Sn$_{3}$SeS$_{2}$ in P$\bar{3}$m1, hole-type charge carriers | HSE06 with spin–orbit coupling | peak thermoelectric power factor per relaxation time at 600 K for a thermopower magnitude of 100 μV/K or more 30 ×10¹⁰ W/(m K² s) | peak thermoelectric power factor per relaxation time at 900 K for a thermopower magnitude of 100 μV/K or more 82 ×10¹⁰ W/(m K² s)